First-principles data

r2SCAN+rVV10 gives BiAlSe2 [C2/c] a plasma frequency of 4.28 eV, a rms Fermi velocity of 12.5 ×10⁵ m/s, a resistivity times mean free path of 33.6 ×10⁻¹⁶ Ω m², a lowest plasma frequency of 0.72 eV, a highest plasma frequency of 5.46 eV and a resistivity times mean free path along best axis of 20.7 ×10⁻¹⁶ Ω m².
r²SCAN gives U2PS [R-3m] a plasma frequency of 4.16 eV, a rms Fermi velocity of 4.89 ×10⁵ m/s, a resistivity times mean free path of 15.3 ×10⁻¹⁶ Ω m², a lowest plasma frequency of 3.99 eV, a highest plasma frequency of 4.50 eV and a resistivity times mean free path along best axis of 13.6 ×10⁻¹⁶ Ω m².
r2SCAN+U+rVV10 gives Fe(CO3)2 [P-3] a plasma frequency of 1.65 eV, a rms Fermi velocity of 2.37 ×10⁵ m/s, a resistivity times mean free path of 42.5 ×10⁻¹⁶ Ω m², a lowest plasma frequency of 0.01 eV, a highest plasma frequency of 2.03 eV and a resistivity times mean free path along best axis of 28.4 ×10⁻¹⁶ Ω m².
r²SCAN predicts that Li4Np3VSe8 [R-3m] has a plasma frequency of 1.21 eV, a rms Fermi velocity of 2.58 ×10⁵ m/s, a resistivity times mean free path of 89.9 ×10⁻¹⁶ Ω m², a lowest plasma frequency of 0.15 eV, a highest plasma frequency of 1.48 eV and a resistivity times mean free path along best axis of 60.3 ×10⁻¹⁶ Ω m².
r²SCAN gives Nb2Mn3Pd [Ama2] a plasma frequency of 1.28 eV, a rms Fermi velocity of 0.98 ×10⁵ m/s, a resistivity times mean free path of 32.6 ×10⁻¹⁶ Ω m², a lowest plasma frequency of 1.10 eV, a highest plasma frequency of 1.36 eV and a resistivity times mean free path along best axis of 29.2 ×10⁻¹⁶ Ω m².
r²SCAN gives BaCaMg17 [R3m] a plasma frequency of 3.53 eV, a rms Fermi velocity of 4.92 ×10⁵ m/s, a resistivity times mean free path of 20.9 ×10⁻¹⁶ Ω m², a lowest plasma frequency of 3.47 eV, a highest plasma frequency of 3.64 eV and a resistivity times mean free path along best axis of 19.6 ×10⁻¹⁶ Ω m².
r²SCAN gives Cu2NiAl [P4/mmm] a plasma frequency of 6.51 eV, a rms Fermi velocity of 6.13 ×10⁵ m/s, a resistivity times mean free path of 7.88 ×10⁻¹⁶ Ω m², a lowest plasma frequency of 5.44 eV, a highest plasma frequency of 6.98 eV and a resistivity times mean free path along best axis of 7.52 ×10⁻¹⁶ Ω m².
r²SCAN gives Ti2Pd3Au6 [C2/m] a plasma frequency of 2.92 eV, a rms Fermi velocity of 3.49 ×10⁵ m/s, a resistivity times mean free path of 21.3 ×10⁻¹⁶ Ω m², a lowest plasma frequency of 2.53 eV, a highest plasma frequency of 3.21 eV and a resistivity times mean free path along best axis of 18.4 ×10⁻¹⁶ Ω m².